crystal  symmetry  method  net magnetic moment μ [Bohr magnetons per atom]
YThP2  I41/amd  GGA-PBEsol  0.00
Al2 Ga1 V1  No. 139  r²SCAN  0.00